| Crystal | System | Theory | Remark | Result |
|---|---|---|---|---|
| InGaZnO4 (amorphous) | O atom (bonded to 1 In, 1 Ga and 2 Zn; 3.93 Å from the defect) at an O vacancy (charge 0; the missing O was bonded to 1 In and 2 Ga; nearest metals Ga at 1.9 Å, In at 2.2 Å, Ga at 3.0 Å, In at 3.0 Å and Zn at 3.5 Å) | r2SCAN | such values missed their lab check; a learned potential made the glass; includes a lasting rearrangement of the glass | ¹⁷O C_Q -2.22 MHz; ηQ 0.43 |
| alpha-quartz SiO2 | Ge on the Si site neighboring N on the O site (GeSi–NO), q = 0, S = 1/2, approximately C1 symmetry | PBEsol on HSE06 geometries | - | integrated spin density summed over all Ge sites 0.00 electrons; integrated spin density summed over all N sites 0.84 electrons; integrated spin density summed over all O sites 0.15 electrons; integrated spin density summed over all Si sites 0.01 electrons |